Relaxed structures from a DFT study of Si on Se's site in free-standing monolayer GaSe

They can include metastable forms and reference structures, such as a clean host or a free molecule. Learned potentials proposed many of the starting structures, and made any amorphous part.

A slab (Ga128Se127Si, charge +2), relaxed in r2SCAN+rVV10:
256
Lattice="30.0046 0 0 -15.0023 25.9848 0 0 0 21" pbc="T T F"
Se 0.157 2.304 7.653
Se 3.929 2.166 7.769
Se 1.888 5.57 7.935
Se 7.588 2.172 8.036
Se 5.666 5.461 8.031
Se -12.993 24.798 8.019
Se -9.294 24.864 7.99
Se 11.305 2.169 8.118
Se 9.417 5.432 8.091
Se 3.768 8.735 8.092
Se 7.522 8.698 8.106
Se 11.273 8.676 8.143
Se 5.638 11.948 8.145
Se -9.369 18.378 8.144
Se -11.241 21.608 8.077
Se -7.477 21.627 8.1
Se -3.723 21.642 8.14
Se 14.961 21.612 8.135
Se -5.569 24.889 8.084
Se 15.044 2.168 8.182
Se 18.797 2.169 8.245
Se 13.159 5.419 8.154
Se 16.904 5.413 8.207
Se -0.02 8.676 8.169
Se 15.02 8.662 8.179
Se 18.768 8.652 8.216
Se -5.616 11.877 8.216
Se -1.883 11.896 8.201
Se 1.87 11.933 8.159
Se 9.386 11.929 8.155
Se 13.135 11.913 8.171
Se 16.885 11.901 8.187
Se 20.636 11.891 8.203
Se -7.492 15.134 8.181
Se -3.746 15.143 8.187
Se 14.999 15.149 8.176
Se 18.757 15.138 8.173
Se 0.002 15.161 8.182
Se 3.756 15.178 8.177
Se 7.508 15.181 8.179
Se 11.25 15.162 8.18
Se -5.612 18.387 8.154
Se -1.861 18.4 8.173
Se 1.889 18.416 8.192
Se 5.638 18.427 8.207
Se 9.377 18.424 8.213
Se 13.108 18.395 8.195
Se 16.871 18.38 8.159
Se 0.027 21.657 8.183
Se 3.778 21.67 8.225
Se -1.834 24.901 8.154
Se 1.912 24.909 8.213
Se 20.652 5.408 8.263
Se 24.394 5.392 8.329
Se -3.738 8.599 8.267
Se 22.514 8.638 8.252
Se 7.526 21.683 8.262
Se 11.248 21.679 8.252
Se 5.663 24.921 8.273
Ga 0.108 0.091 8.424
Se 22.576 2.176 8.35
Se 26.342 2.188 8.433
Se -1.858 5.314 8.391
Se 9.417 24.935 8.351
Se 13.079 24.912 8.459
Ga 2.153 3.359 8.917
Ga 3.903 0.089 9.067
Ga 5.698 3.269 9.126
Ga 7.559 0.003 9.197
Ga 9.43 3.267 9.249
Ga 7.541 6.525 9.235
Ga 3.788 6.554 9.183
Ga 16.884 22.609 9.248
Ga -9.351 22.721 9.22
Ga 11.284 0.005 9.283
Ga 15.02 0.005 9.346
Ga -1.555 3.073 9.3
Ga 13.155 3.256 9.316
Ga 0.063 6.526 9.312
Ga 11.275 6.508 9.293
Ga 15.013 6.501 9.344
Ga 13.138 9.747 9.328
Ga 1.888 9.768 9.297
Ga 5.653 9.778 9.281
Ga 9.394 9.758 9.299
Ga 0 13 9.343
Ga 3.758 13.007 9.322
Ga 7.513 13.008 9.324
Ga 11.258 12.989 9.334
Ga 15.005 12.981 9.342
Ga -5.621 16.232 9.337
Ga -1.872 16.241 9.344
Ga 1.878 16.247 9.345
Ga 13.125 16.214 9.349
Ga 16.881 16.208 9.333
Ga 20.634 16.218 9.33
Ga 15.002 19.43 9.334
Ga -7.488 19.473 9.295
Ga -3.741 19.484 9.318
Ga 0.006 19.49 9.345
Ga 18.766 19.451 9.295
Ga -5.604 22.731 9.268
Ga -1.861 22.737 9.321
Ga 18.759 0.007 9.408
Ga 16.892 3.255 9.374
Ga 20.632 3.261 9.441
Ga 18.751 6.501 9.394
Ga 22.489 6.505 9.449
Ga 16.88 9.742 9.359
Ga 20.625 9.743 9.388
Ga 24.381 9.732 9.403
Ga -1.872 9.751 9.38
Ga -3.75 12.99 9.366
Ga 18.755 12.979 9.352
Ga 22.507 12.978 9.362
Ga 5.63 16.249 9.35
Ga 9.38 16.238 9.355
Ga 3.754 19.494 9.371
Ga 7.501 19.49 9.39
Ga 11.247 19.469 9.383
Ga 13.16 22.601 9.437
Ga 1.884 22.741 9.37
Ga 5.629 22.744 9.418
Ga 22.493 0.006 9.487
Ga 26.243 6.482 9.493
Ga 9.378 22.733 9.46
Ga 26.171 0.081 9.603
Ga 24.398 3.288 9.551
Si -0.345 2.362 11.328
Ga 1.899 3.319 11.326
Ga 3.781 0.078 11.487
Ga 7.492 0.013 11.63
Ga 5.592 3.255 11.567
Ga 3.761 6.509 11.619
Ga 11.236 0.009 11.714
Ga 9.366 3.261 11.679
Ga 13.108 3.254 11.748
Ga 0.048 6.519 11.745
Ga 7.513 6.502 11.666
Ga 11.247 6.499 11.726
Ga 5.638 9.745 11.713
Ga 9.378 9.74 11.731
Ga 1.89 9.754 11.731
Ga -11.252 19.484 11.73
Ga -7.505 19.499 11.726
Ga -3.757 19.496 11.75
Ga 16.848 22.647 11.672
Ga -5.635 22.748 11.7
Ga -9.385 22.75 11.65
Ga 14.978 0.005 11.778
Ga 18.717 0.002 11.841
Ga 29.787 0.043 11.831
Ga 16.845 3.256 11.807
Ga 14.985 6.502 11.777
Ga 18.721 6.511 11.826
Ga 13.122 9.742 11.761
Ga 16.864 9.748 11.791
Ga -5.645 9.773 11.836
Ga -1.871 9.758 11.811
Ga 20.607 9.762 11.82
Ga -7.51 13.006 11.794
Ga -3.751 13.004 11.798
Ga 0.003 12.999 11.775
Ga 3.756 12.991 11.754
Ga 7.503 12.984 11.757
Ga 11.251 12.979 11.766
Ga 14.999 12.982 11.775
Ga 18.747 12.993 11.784
Ga -9.38 16.243 11.762
Ga -1.878 16.247 11.776
Ga 1.872 16.24 11.778
Ga 5.622 16.23 11.783
Ga 9.373 16.218 11.787
Ga 13.126 16.209 11.781
Ga 16.88 16.218 11.765
Ga -5.629 16.25 11.77
Ga 11.241 19.447 11.818
Ga 15.005 19.44 11.772
Ga -0.01 19.49 11.777
Ga 3.739 19.481 11.803
Ga 7.487 19.466 11.822
Ga -1.889 22.742 11.753
Ga 1.856 22.736 11.802
Ga 20.566 3.266 11.871
Ga 22.449 6.53 11.883
Ga 26.163 6.55 11.917
Ga 13.114 22.614 11.863
Ga 5.601 22.728 11.851
Ga 9.35 22.702 11.89
Ga 7.444 25.976 11.917
Ga 26.148 0.002 12.03
Ga 24.276 3.306 11.985
Se -13.202 24.985 12.541
Se 3.62 2.193 12.659
Ga 27.982 3.24 12.665
Se 1.904 5.312 12.745
Se 7.433 2.175 12.776
Se 5.606 5.387 12.765
Se -5.677 24.922 12.843
Se -9.454 24.95 12.75
Se 11.207 2.17 12.876
Se 14.96 2.168 12.941
Se 9.352 5.408 12.858
Se 13.099 5.414 12.914
Se 3.757 8.625 12.851
Se 7.494 8.638 12.869
Se 0.03 8.652 12.931
Se 11.238 8.653 12.903
Se 14.985 8.663 12.94
Se 1.884 11.896 12.916
Se 5.625 11.889 12.905
Se 9.371 11.892 12.915
Se 13.122 11.902 12.931
Se 16.871 11.915 12.947
Se 3.746 15.144 12.934
Se 7.496 15.139 12.939
Se 11.251 15.14 12.943
Se -7.508 15.18 12.938
Se -3.756 15.174 12.943
Se -0.003 15.158 12.939
Se 15.008 15.151 12.939
Se 18.755 15.166 12.936
Se -9.382 18.43 12.9
Se -5.643 18.429 12.911
Se -1.892 18.416 12.93
Se 1.859 18.4 12.948
Se 13.139 18.384 12.95
Se 16.895 18.402 12.915
Se -11.258 21.696 12.852
Se -7.535 21.691 12.851
Se -3.783 21.671 12.896
Se -0.03 21.656 12.939
Se -1.917 24.909 12.911
Se 18.7 2.168 13.006
Se 16.844 5.42 12.967
Se 20.584 5.431 13.028
Se -3.754 8.716 13.02
Se 18.733 8.677 12.977
Se 22.484 8.699 13.01
Se -5.632 11.939 12.973
Se -1.866 11.92 12.958
Se 20.62 11.93 12.964
Se 5.612 18.387 12.966
Se 9.371 18.379 12.972
Se 3.722 21.642 12.98
Se 7.476 21.623 13.016
Se 11.243 21.608 13.033
Se 15.045 21.624 12.958
Se 13.097 24.847 13.011
Se 1.833 24.9 12.97
Se 5.572 24.888 13.037
Se 22.421 2.168 13.077
Se 24.325 5.465 13.113
Se -1.872 5.559 13.089
Se 9.303 24.853 13.111
Se 26.027 2.116 13.347

A slab (Ga72Se71Si, charge +1, net moment 1 μB), relaxed in rev-vdW-DF2:
144
Lattice="22.7553 0 0 -11.3777 19.7067 0 0 0 21" pbc="T T F"
Se 3.871 2.17 7.989
Se 1.918 5.561 7.993
Se 9.417 18.549 7.992
Se -9.425 18.554 7.989
Se 7.626 2.189 8.087
Se 11.389 2.187 8.107
Se 15.158 2.184 8.11
Se 18.923 2.153 8.131
Se -1.885 5.526 8.131
Se 5.701 5.481 8.118
Se 9.494 5.476 8.098
Se 13.278 5.472 8.112
Se 17.07 5.472 8.143
Se -3.794 8.772 8.11
Se 0.002 8.762 8.138
Se 3.81 8.796 8.094
Se 7.593 8.763 8.097
Se 11.384 8.755 8.105
Se 15.174 8.756 8.112
Se -5.681 12.034 8.107
Se -1.893 12.043 8.112
Se 5.687 12.044 8.099
Se 9.482 12.034 8.096
Se 13.279 12.032 8.098
Se 1.895 12.05 8.107
Se -7.564 15.293 8.087
Se -3.786 15.324 8.1
Se 0.001 15.327 8.108
Se 3.786 15.325 8.107
Se 7.562 15.294 8.094
Se 11.377 15.313 8.117
Se -5.69 18.613 8.117
Se -1.889 18.608 8.1
Se 1.898 18.609 8.112
Se 5.687 18.608 8.138
Se 0.066 2.152 9.105
Ga 3.773 0.012 9.255
Ga 7.6 0.002 9.278
Ga 5.736 3.265 9.258
Ga 9.503 3.292 9.285
Ga 13.265 3.289 9.297
Ga 17.014 3.281 9.31
Ga 20.639 3.412 9.317
Ga 2.337 3.541 9.331
Ga -3.816 6.617 9.31
Ga 0.061 6.579 9.309
Ga 3.808 6.621 9.263
Ga 7.609 6.581 9.282
Ga 11.38 6.572 9.289
Ga 15.153 6.579 9.301
Ga 9.488 9.85 9.285
Ga -1.901 9.867 9.304
Ga 1.913 9.873 9.293
Ga 5.711 9.867 9.286
Ga 13.272 9.85 9.289
Ga 17.058 9.859 9.297
Ga -3.791 13.14 9.29
Ga 0.001 13.143 9.293
Ga 3.795 13.136 9.289
Ga 7.584 13.112 9.286
Ga 11.379 13.111 9.282
Ga 15.174 13.115 9.285
Ga -9.442 16.391 9.258
Ga -5.683 16.408 9.278
Ga -1.895 16.421 9.287
Ga 1.893 16.419 9.293
Ga 5.68 16.398 9.293
Ga 9.444 16.383 9.263
Ga 11.375 19.197 9.331
Ga 7.607 19.648 9.309
Ga -0.001 19.705 9.29
Ga 3.778 19.704 9.304
Si 0.027 2.174 11.522
Ga 3.759 0.02 11.73
Ga 7.59 0.007 11.734
Ga 11.37 -0.002 11.749
Ga 5.705 3.274 11.729
Ga 9.488 3.291 11.743
Ga 3.803 6.609 11.735
Ga 7.603 6.579 11.737
Ga 11.374 6.573 11.749
Ga 5.706 9.865 11.743
Ga 9.485 9.851 11.744
Ga 13.269 9.855 11.749
Ga -3.795 13.145 11.749
Ga 3.794 13.137 11.749
Ga 7.584 13.117 11.743
Ga 11.378 13.117 11.737
Ga 15.167 13.129 11.743
Ga -9.464 16.414 11.729
Ga -5.692 16.414 11.734
Ga -1.9 16.424 11.745
Ga 9.452 16.393 11.735
Ga 15.152 -0.001 11.76
Ga 13.256 3.289 11.756
Ga 17.005 3.288 11.774
Ga 2.087 3.438 11.78
Ga 0.035 6.571 11.776
Ga 15.145 6.583 11.759
Ga 18.929 6.62 11.774
Ga -1.904 9.87 11.76
Ga 1.912 9.87 11.75
Ga 17.054 9.867 11.756
Ga -0.001 13.144 11.751
Ga 1.89 16.419 11.751
Ga 5.682 16.4 11.75
Ga 11.339 19.465 11.78
Ga 7.601 19.675 11.776
Ga 20.684 3.386 11.859
Se 7.595 2.193 12.92
Se 11.37 2.188 12.932
Se 5.69 5.475 12.886
Se 9.482 5.475 12.93
Se 13.265 5.475 12.939
Se 17.055 5.48 12.934
Se 0.005 8.769 12.921
Se 3.811 8.782 12.928
Se 7.59 8.76 12.928
Se 11.378 8.758 12.929
Se 15.165 8.766 12.939
Se 5.689 12.043 12.932
Se 9.483 12.038 12.928
Se 13.273 12.042 12.929
Se -5.691 12.051 12.932
Se -1.898 12.054 12.936
Se 1.895 12.05 12.933
Se -7.583 15.318 12.92
Se -3.798 15.335 12.926
Se -0.006 15.331 12.931
Se 3.786 15.324 12.933
Se 7.574 15.3 12.928
Se 11.377 15.326 12.886
Se -5.709 18.624 12.881
Se -1.906 18.613 12.926
Se 1.886 18.608 12.935
Se 5.682 18.603 12.92
Se 3.834 2.182 12.974
Se 15.14 2.184 12.957
Se 18.904 2.166 12.978
Se -1.905 5.537 12.978
Se 1.936 5.548 13.011
Se -3.803 8.788 12.957
Se 9.437 18.54 13.011
Se -9.455 18.58 12.973

A slab (Ga128Se127Si, charge +1, net moment 1 μB), relaxed in r2SCAN+rVV10:
256
Lattice="30.0046 0 0 -15.0023 25.9848 0 0 0 21" pbc="T T F"
Se 3.826 2.148 8.023
Se 1.897 5.503 8.029
Se -13.075 24.845 8.023
Se 13.06 24.838 8.028
Se 7.543 2.166 8.114
Se 11.269 2.166 8.129
Se 15.009 2.165 8.136
Se 18.751 2.165 8.147
Se 5.637 5.423 8.148
Se 9.391 5.419 8.123
Se 13.135 5.415 8.134
Se 16.881 5.414 8.142
Se 3.771 8.706 8.126
Se 7.512 8.672 8.125
Se 11.26 8.665 8.132
Se 15.007 8.661 8.136
Se 18.755 8.66 8.144
Se -5.626 11.912 8.147
Se -1.875 11.912 8.148
Se 1.875 11.922 8.138
Se 5.634 11.926 8.134
Se 9.381 11.912 8.133
Se 13.131 11.907 8.133
Se 16.881 11.906 8.136
Se 20.63 11.906 8.142
Se 15.004 15.149 8.131
Se -7.498 15.152 8.136
Se -3.75 15.157 8.142
Se -0.001 15.161 8.14
Se 3.75 15.162 8.137
Se 7.5 15.158 8.131
Se 11.252 15.152 8.133
Se 18.756 15.15 8.134
Se -9.368 18.391 8.129
Se -5.623 18.403 8.136
Se -1.875 18.406 8.137
Se 1.873 18.407 8.138
Se 5.622 18.405 8.137
Se 9.365 18.391 8.128
Se 13.123 18.391 8.124
Se 16.88 18.391 8.123
Se -11.232 21.617 8.114
Se -7.494 21.65 8.124
Se 7.491 21.648 8.138
Se 11.224 21.614 8.126
Se 14.999 21.639 8.148
Se -3.747 21.652 8.133
Se 0 21.654 8.137
Se 3.747 21.654 8.14
Se -9.379 24.904 8.145
Se -5.619 24.898 8.124
Se -1.871 24.901 8.136
Se 1.877 24.902 8.142
Se 5.625 24.9 8.148
Se 26.219 2.132 8.178
Se 22.488 2.163 8.151
Se 20.628 5.414 8.152
Se 24.381 5.412 8.183
Se -1.864 5.46 8.178
Se -3.756 8.676 8.151
Se 0.001 8.667 8.173
Se 22.503 8.662 8.152
Se 9.373 24.898 8.173
Se 0.07 2.125 9.082
Ga 3.733 0.01 9.268
Ga 7.52 0.002 9.284
Ga 11.257 0 9.292
Ga 15.002 0.001 9.3
Ga 18.746 -0.002 9.308
Ga 5.678 3.231 9.27
Ga 24.322 3.247 9.334
Ga 9.407 3.257 9.289
Ga 13.138 3.251 9.297
Ga 16.873 3.251 9.304
Ga 20.608 3.253 9.316
Ga 27.93 3.363 9.327
Ga 2.306 3.502 9.332
Ga -3.779 6.546 9.334
Ga 0.062 6.511 9.327
Ga 7.53 6.513 9.288
Ga 11.263 6.502 9.293
Ga 15.005 6.5 9.3
Ga 18.745 6.501 9.309
Ga 22.482 6.509 9.321
Ga 3.77 6.555 9.277
Ga 13.133 9.746 9.296
Ga 16.876 9.745 9.302
Ga 20.62 9.749 9.309
Ga -1.882 9.763 9.32
Ga 1.894 9.771 9.305
Ga 5.655 9.771 9.294
Ga 9.388 9.75 9.294
Ga 24.365 9.76 9.316
Ga -7.506 12.995 9.304
Ga -3.752 12.999 9.308
Ga 0.002 13.003 9.305
Ga 3.757 13.002 9.299
Ga 7.511 13 9.296
Ga 11.258 12.989 9.295
Ga 15.004 12.986 9.296
Ga 18.751 12.989 9.3
Ga -5.627 16.24 9.3
Ga -1.876 16.245 9.302
Ga 1.875 16.244 9.3
Ga 5.628 16.239 9.297
Ga 9.375 16.229 9.296
Ga 13.13 16.226 9.292
Ga 16.878 16.228 9.293
Ga 20.631 16.23 9.297
Ga -7.499 19.484 9.292
Ga -3.749 19.488 9.297
Ga -0.001 19.489 9.299
Ga 3.747 19.487 9.3
Ga 7.497 19.478 9.298
Ga 11.243 19.45 9.294
Ga 15.002 19.455 9.288
Ga 18.76 19.458 9.289
Ga -13.087 22.7 9.27
Ga -9.369 22.72 9.284
Ga -5.621 22.734 9.291
Ga -1.874 22.736 9.297
Ga 1.872 22.735 9.302
Ga 5.617 22.73 9.305
Ga 9.362 22.707 9.305
Ga 13.086 22.69 9.277
Ga 14.997 25.485 9.332
Ga 11.27 25.923 9.327
Ga 7.482 25.981 9.32
Si 0.027 2.15 11.497
Ga 3.718 0.019 11.715
Ga 7.512 0.006 11.713
Ga 11.251 0.001 11.725
Ga 14.998 0.001 11.732
Ga 5.644 3.235 11.714
Ga 9.395 3.256 11.721
Ga 13.131 3.251 11.728
Ga 16.867 3.251 11.736
Ga 20.602 3.252 11.749
Ga 2.071 3.41 11.748
Ga 3.763 6.542 11.723
Ga 7.526 6.51 11.717
Ga 11.259 6.501 11.725
Ga 15.001 6.5 11.732
Ga 18.741 6.502 11.741
Ga 9.387 9.749 11.726
Ga 13.131 9.746 11.729
Ga 16.874 9.747 11.734
Ga -1.883 9.765 11.75
Ga 1.895 9.768 11.736
Ga 5.652 9.769 11.725
Ga 20.617 9.752 11.741
Ga 24.362 9.765 11.749
Ga -7.509 13 11.736
Ga -3.753 13.003 11.74
Ga 0.002 13.005 11.737
Ga 3.758 13.001 11.731
Ga 7.511 12.999 11.728
Ga 11.257 12.989 11.727
Ga 15.003 12.988 11.729
Ga 18.749 12.992 11.732
Ga -9.377 16.236 11.728
Ga -5.629 16.244 11.732
Ga -1.877 16.247 11.734
Ga 1.876 16.245 11.732
Ga 5.629 16.239 11.73
Ga 9.376 16.229 11.728
Ga 13.129 16.228 11.725
Ga 16.877 16.231 11.725
Ga -7.503 19.489 11.725
Ga -3.752 19.491 11.729
Ga -0.003 19.49 11.732
Ga 3.747 19.486 11.732
Ga 7.498 19.477 11.731
Ga 11.244 19.453 11.725
Ga 15.003 19.46 11.717
Ga 18.755 19.469 11.721
Ga -13.106 22.727 11.714
Ga -9.377 22.725 11.713
Ga -5.626 22.736 11.723
Ga -1.878 22.737 11.729
Ga 1.869 22.735 11.734
Ga 5.617 22.728 11.737
Ga 9.365 22.707 11.736
Ga 13.093 22.704 11.723
Ga 14.96 25.734 11.749
Ga 3.74 25.982 11.74
Ga 7.479 25.981 11.75
Ga 24.314 3.252 11.769
Ga 27.952 3.351 11.847
Ga 0.039 6.502 11.766
Ga 22.475 6.513 11.752
Ga 26.218 6.55 11.769
Ga 11.266 25.947 11.766
Se 5.631 5.416 12.845
Se 15.003 21.648 12.845
Se -9.394 24.912 12.841
Se 26.196 2.14 12.945
Se 3.787 2.16 12.934
Se 7.518 2.169 12.878
Se 11.256 2.166 12.887
Se 14.998 2.165 12.896
Se 18.738 2.163 12.903
Se 22.468 2.159 12.927
Se 9.383 5.417 12.887
Se 13.127 5.414 12.89
Se 16.872 5.414 12.899
Se 20.615 5.416 12.91
Se 24.365 5.421 12.909
Se -1.883 5.476 12.945
Se -3.762 8.696 12.927
Se 0.007 8.676 12.888
Se 3.776 8.693 12.89
Se 7.511 8.666 12.888
Se 11.256 8.663 12.888
Se 15.002 8.662 12.894
Se 18.747 8.665 12.901
Se 22.495 8.671 12.91
Se -5.631 11.924 12.903
Se -1.873 11.923 12.905
Se 1.879 11.922 12.898
Se 5.636 11.923 12.892
Se 9.381 11.911 12.889
Se 13.129 11.908 12.891
Se 16.877 11.91 12.894
Se 20.625 11.915 12.899
Se -7.503 15.162 12.896
Se -3.752 15.165 12.896
Se 0 15.165 12.896
Se 3.752 15.162 12.892
Se 7.502 15.157 12.893
Se 11.253 15.153 12.889
Se 15.003 15.153 12.888
Se 18.752 15.157 12.89
Se -9.375 18.402 12.887
Se -5.629 18.41 12.889
Se -1.878 18.41 12.893
Se 1.873 18.407 12.894
Se 5.623 18.403 12.892
Se 9.37 18.391 12.893
Se 13.128 18.395 12.888
Se 16.878 18.399 12.886
Se -11.246 21.638 12.879
Se 7.492 21.644 12.898
Se 11.237 21.616 12.89
Se -7.504 21.658 12.883
Se -3.755 21.657 12.888
Se -0.005 21.654 12.893
Se 3.744 21.651 12.896
Se -13.104 24.873 12.934
Se -5.631 24.903 12.883
Se -1.881 24.903 12.889
Se 1.868 24.9 12.896
Se 5.615 24.894 12.905
Se 9.368 24.888 12.888
Se 1.916 5.486 12.977
Se 13.084 24.83 12.977

A slab (Ga72Se71Si), relaxed in rev-vdW-DF2:
144
Lattice="22.7553 0 0 -11.3777 19.7067 0 0 0 21" pbc="T T F"
Se 3.841 2.167 8
Se 18.914 2.167 8.001
Se -1.902 5.526 8
Se 1.902 5.527 8
Se -9.439 18.581 8.001
Se 9.439 18.58 8
Se 7.607 2.189 8.07
Se 11.377 2.187 8.068
Se 15.147 2.189 8.069
Se 5.685 5.471 8.103
Se 9.483 5.475 8.069
Se 13.272 5.475 8.069
Se 17.071 5.471 8.103
Se 0 8.745 8.11
Se -3.804 8.778 8.069
Se 3.803 8.778 8.069
Se 7.587 8.759 8.069
Se 11.377 8.758 8.071
Se 15.168 8.759 8.068
Se -5.688 12.044 8.067
Se -1.895 12.045 8.069
Se 1.894 12.045 8.069
Se 5.687 12.043 8.066
Se 9.481 12.04 8.068
Se 13.273 12.04 8.068
Se -7.573 15.307 8.068
Se -3.79 15.328 8.07
Se 0 15.327 8.071
Se 3.789 15.328 8.069
Se 7.573 15.307 8.068
Se 11.378 15.331 8.102
Se -5.701 18.618 8.111
Se -1.896 18.609 8.07
Se 1.895 18.609 8.069
Se 5.7 18.619 8.11
Se 0.001 2.189 9.239
Ga 17.047 3.256 9.249
Ga -3.778 6.599 9.249
Ga 3.779 6.599 9.248
Ga -3.792 13.138 9.25
Ga 3.791 13.138 9.25
Ga -9.448 16.42 9.248
Ga 9.448 16.419 9.247
Ga 3.761 0.018 9.267
Ga 7.595 0.002 9.257
Ga 11.378 -0.002 9.25
Ga 15.16 0.002 9.256
Ga 18.995 0.017 9.265
Ga 5.707 3.256 9.25
Ga 9.493 3.288 9.253
Ga 13.261 3.288 9.253
Ga 0 6.532 9.265
Ga 7.594 6.574 9.255
Ga 11.378 6.57 9.251
Ga 15.162 6.573 9.254
Ga -1.904 9.86 9.256
Ga 1.903 9.861 9.256
Ga 5.698 9.861 9.252
Ga 9.483 9.852 9.251
Ga 13.273 9.852 9.251
Ga 17.056 9.861 9.252
Ga 0 13.139 9.251
Ga 7.582 13.125 9.252
Ga 11.377 13.128 9.254
Ga 15.172 13.125 9.252
Ga -5.686 16.412 9.256
Ga -1.895 16.421 9.251
Ga 1.895 16.421 9.251
Ga 5.685 16.412 9.256
Ga 2.282 3.507 9.383
Ga 20.472 3.507 9.386
Ga 11.376 19.261 9.385
Ga 3.764 0.017 11.746
Ga 7.598 0.004 11.712
Ga 11.378 -0.002 11.71
Ga 15.157 0.004 11.711
Ga 18.992 0.016 11.743
Si -0.004 2.188 11.674
Ga 5.702 3.262 11.72
Ga 9.493 3.288 11.709
Ga 13.261 3.288 11.709
Ga 17.052 3.26 11.719
Ga 0 6.536 11.744
Ga -3.78 6.592 11.719
Ga 3.78 6.591 11.719
Ga 7.594 6.574 11.709
Ga 11.378 6.57 11.71
Ga 15.162 6.573 11.709
Ga -1.907 9.862 11.711
Ga 1.906 9.862 11.711
Ga 5.698 9.862 11.708
Ga 9.483 9.852 11.71
Ga 13.273 9.852 11.71
Ga 17.057 9.862 11.708
Ga -3.792 13.138 11.71
Ga 0 13.139 11.708
Ga 3.792 13.138 11.709
Ga 7.582 13.125 11.708
Ga 11.377 13.128 11.709
Ga 15.173 13.125 11.708
Ga -9.455 16.42 11.718
Ga -5.687 16.409 11.711
Ga -1.895 16.421 11.709
Ga 1.895 16.421 11.708
Ga 5.686 16.408 11.711
Ga 9.455 16.421 11.718
Ga 2.073 3.388 11.832
Ga 20.675 3.389 11.835
Ga 11.376 19.496 11.835
Se 7.613 2.19 12.894
Se 11.378 2.187 12.892
Se 15.141 2.19 12.894
Se 5.689 5.474 12.865
Se 9.485 5.475 12.892
Se 13.271 5.475 12.892
Se 17.067 5.473 12.864
Se -3.808 8.783 12.894
Se 0 8.762 12.866
Se 3.808 8.782 12.893
Se 7.588 8.761 12.891
Se 11.378 8.758 12.888
Se 15.168 8.76 12.891
Se -5.687 12.044 12.892
Se -1.895 12.049 12.891
Se 1.895 12.049 12.891
Se 5.687 12.044 12.891
Se 9.481 12.04 12.891
Se 13.274 12.039 12.891
Se -7.572 15.302 12.894
Se -3.787 15.326 12.892
Se 0 15.327 12.888
Se 3.787 15.326 12.891
Se 7.572 15.302 12.893
Se 11.377 15.328 12.864
Se -5.686 18.61 12.867
Se -1.892 18.607 12.892
Se 1.892 18.607 12.892
Se 5.686 18.61 12.866
Se 3.876 2.17 13
Se 18.875 2.168 13
Se -1.922 5.559 13
Se 1.921 5.558 12.998
Se -9.421 18.547 12.999
Se 9.42 18.546 13
